compound	symmetry	case	theory	remark	result
Sr3PtIn3Sn2	P31m	neutral Sn-on-In antisite, 27-atom cell	WC	-	density of states within about 0.4 eV of the Fermi energy 0.381 states/eV per atom
Sn5Te7	P-3m1, no. 164	P substituting for Te (P_Te) (site 1 of 4), on 1 of 21 sublattice sites	HSE12s	-	density of states within about 0.4 eV of the Fermi energy 0.383 states/eV per atom
IrGe4	P3_121, no. 152	Ag substituting for Ir (Ag_Ir), on 1 of 6 sublattice sites	r2SCAN+rVV10	-	density of states within about 0.4 eV of the Fermi energy 0.214 states/eV per atom
Hf3W3C4Si2	P3m1, no. 156	-	r²SCAN	-	density of states within about 0.4 eV of the Fermi energy 0.397 states/eV per atom
Ti4SiC2S	P-6m2, no. 187	-	OFR2	-	density of states within about 0.4 eV of the Fermi energy 0.371 states/eV per atom
HfSi2	C2/c, no. 15	In substituting for Si (In_Si) (next to 4 Hf and 4 Si), on 1 of 20 sublattice sites	r²SCAN	-	density of states within about 0.4 eV of the Fermi energy 0.208 states/eV per atom
Sc6Zn5Si	Cmmm, no. 65	neutral Sc antisite on the Zn site (Sc_Zn) (site 2 of 3), simulation box of 36 atoms	r²SCAN	-	density of states within about 0.4 eV of the Fermi energy 0.750 states/eV per atom
D022 TaPd3	-	Y substituting for Pd (Y_Pd) (site 2 of 2), on 1 of 27 sublattice sites	vdW-DF3-opt1	-	density of states within about 0.4 eV of the Fermi energy 0.536 states/eV per atom
VAu	P4/nmm, no. 129	neutral Au vacancy (Vac_Au), simulation box of 32 atoms	MS-PBEl	-	density of states within about 0.4 eV of the Fermi energy 1.039 states/eV per atom
Nb3AlC2N2	P3m1	neutral Nb vacancy (next to 4 C), 32-atom cell	vdW-DF-cx	-	density of states within about 0.4 eV of the Fermi energy 0.423 states/eV per atom
CaLa6Te8	I4/mmm, no. 139	neutral interstitial H atom (H_i), simulation box of 30 atoms	r2SCAN+SOC	doubtful	density of states within about 0.4 eV of the Fermi energy 0.407 states/eV per atom
Hf2AlN MAX phase	-	neutral interstitial H atom (H_i), simulation box of 32 atoms	rev-vdW-DF2	-	density of states within about 0.4 eV of the Fermi energy 0.324 states/eV per atom
Hf8Ni4AsP3	Cm, no. 8	-	HISS	-	density of states within about 0.4 eV of the Fermi energy 0.391 states/eV per atom
Ti3CrPt12	P4/mmm	Zr substituting for Ti (site 2 of 2), 1 in 6	PBEsol	-	density of states within about 0.4 eV of the Fermi energy 0.620 states/eV per atom; spin polarization near EF 37.60 %; total spin moment ms of the cell 6.553 μ_B; maximum local spin moment 3.130 μ_B
AlB2-type TaB2	P6/mmm, no. 191	-	WC	-	density of states within about 0.4 eV of the Fermi energy 0.322 states/eV per atom
Mg5Pd4In4	P-1, no. 2	neutral interstitial B atom (B_i), simulation box of 26 atoms	PBEsol	-	density of states within about 0.4 eV of the Fermi energy 0.325 states/eV per atom
TiIr4Zn2Ga	P4/mmm, no. 123	Hf substituting for Ti (Hf_Ti), on 1 of 4 sublattice sites	SOGGA	-	density of states within about 0.4 eV of the Fermi energy 0.202 states/eV per atom
Hf5Ru6Sn	Immm, no. 71	Sc substituting for Hf (Sc_Hf) (site 2 of 3), doped with 20% scandium	WC	-	density of states within about 0.4 eV of the Fermi energy 0.316 states/eV per atom
La2ScGe2	P4/mbm, no. 127	neutral interstitial La (La_i), simulation box of 30 atoms	r²SCAN	-	density of states within about 0.4 eV of the Fermi energy 0.823 states/eV per atom
Ti2WMoS8	Pmm2	-	r2SCAN+D3(BJ)	-	density of states within about 0.4 eV of the Fermi energy 0.501 states/eV per atom
Ba2CuO3	Immm, no. 71	P substituting for O (P_O) (next to 1 Cu), on 1 of 15 sublattice sites	LDA	-	density of states within about 0.4 eV of the Fermi energy 0.243 states/eV per atom
Sc6In2O	Fm-3m, no. 225	Pb substituting for In (Pb_In), on 1 of 8 sublattice sites	vdW-DF3-opt1	-	density of states within about 0.4 eV of the Fermi energy 1.077 states/eV per atom
Ta3W2Mo2P7	P3m1, no. 156	Mn substituting for W (Mn_W) (site 1 of 2), on 1 of 6 sublattice sites	HSE06	-	density of states within about 0.4 eV of the Fermi energy 0.272 states/eV per atom
Hf4AlC3	P6_3/mmc, no. 194	N substituting for C (N_C) (site 1 of 2), doped with 16.7% nitrogen	r2SCAN-L	-	density of states within about 0.4 eV of the Fermi energy 0.276 states/eV per atom
Y3NiZn2Al3	P-62m, no. 189	-	r2SCAN+rVV10	-	density of states within about 0.4 eV of the Fermi energy 0.590 states/eV per atom
WRu5Si4	P4/mmm, no. 123	neutral Ru vacancy (V_Ru) (8-fold site), simulation box of 40 atoms	r²SCAN	-	density of states within about 0.4 eV of the Fermi energy 0.335 states/eV per atom
HfTiAuCu	P4mm, no. 99	Co substituting for Cu (Co_Cu), doped with 12.5% cobalt	HISS	-	density of states within about 0.4 eV of the Fermi energy 0.420 states/eV per atom
IrRh2Zn	I-4m2, no. 119	neutral Ir antisite on the Rh site (Ir_Rh) (site 1 of 2), simulation box of 32 atoms	r²SCAN	-	density of states within about 0.4 eV of the Fermi energy 0.730 states/eV per atom
SrIr2SnSb	P4/nmm, no. 129	-	optB86b-vdW	-	density of states within about 0.4 eV of the Fermi energy 0.598 states/eV per atom
Zr2CuP	Amm2, no. 38	Pd substituting for Cu (Pd_Cu), on 1 of 7 sublattice sites	PBEsol	doubtful: it relaxed to a cell whose proportions differ from the given one's by over 8%	density of states within about 0.4 eV of the Fermi energy 0.654 states/eV per atom
Ti2OF5	Imm2	V substituting for Ti, 1 in 8	r²SCAN	-	density of states within about 0.4 eV of the Fermi energy 0.330 states/eV per atom; spin polarization near EF 80.94 %; total spin moment ms of the cell 5 μ_B
Sr3Ru4Sn4	I-42m	neutral Sn vacancy, 33-atom cell	HSE06	-	density of states within about 0.4 eV of the Fermi energy 0.508 states/eV per atom